| compound | symmetry | case | theory | result | experimental value |
|---|---|---|---|---|---|
| AgS3U | R-3 | - | r2SCAN meta-GGA | heat of formation -1.13 eV/atom | - |
| La2RhSi3 | P6/mmm | - | r2SCAN meta-GGA | heat of formation -0.99 eV/atom | - |
| Ge3O8Pb | Cmmm | - | r2SCAN meta-GGA | modulus of rigidity 108 GPa; Young's modulus E 278 GPa | - |
| CMo2N3Ti2 | P6_3/mmc | - | r2SCAN meta-GGA | theoretical density 7.24 g/cc; E_compound − E_competing phases 33 meV per atom; cohesive energy (E_coh) 6.46 eV/atom; electronic DOS g(EF) 0.30 per eV per atom | - |
| Y2Au6Cd | I4/mmm | - | r2SCAN meta-GGA | theoretical density 13.43 g/cc; cohesive energy (E_coh) 3.95 eV/atom; electronic DOS g(EF) 0.326 per eV per atom | - |
| Ca8GeSb | P4mm | - | vdW-DF-cx | net magnetization 0.00 μ_B/atom | - |
| lithium aluminate (LiAlO2) | Pna2_1 | - | r2SCAN meta-GGA | theoretical density 2.72 g/cc; E_compound − E_competing phases 6 meV per atom; cohesive energy (E_coh) 5.67 eV/atom | density 2.685 g/cm³ (β, orthorhombic) |
| C2CaHf3N2 | P6_3/mmc | - | r2SCAN meta-GGA | atomic volume 12.8 Å³/atom | - |
| B6Be12Si | P1 | - | r²SCAN, for the best-conducting or the mean polarisation | lowest plasmon energy for the most conductive or the average polarisation 2.22 eV | - |
| Al2CsKO4 | Pbca | temperature: 300 | Boltzmann equation in PET-MAD, on a structure that the potential relaxed and DFT didn't | MLIP-BTE fraction of phonon thermal conductivity arising from intermode tunneling at room temperature 50.14 %; proportion of heat-carrying phonon scattering due to 4-phonon interactions at room temperature (Peierls-Boltzmann equation, machine-learning force field) 11.7 %; Λ50 at room temperature (phonon BTE, MLIP) 1.7 nm; lattice thermal conductivity along the a axis at room temperature from the Boltzmann transport equation with a machine learning interatomic potential 2.07 W/(m K); bb component of the lattice thermal conductivity tensor at room temperature (BTE with MLIP force constants) 2.16 W/(m K); phonon thermal conductivity along the c axis at room temperature from the BTE with an ML potential 2.00 W/(m K) | - |
| GeOTm | P6_3mc | - | Meep, on r²SCAN with the gap of HSE06 | 365 nm extinction ratio as a wire-grid polarizer 38.5 dB; transmission of the wire grid at 365 nm 58 % | - |
| barium dimolybdate (BaMo2O7) | Pa-3 | - | r2SCAN meta-GGA | atomic volume 28.0 Å³/atom | - |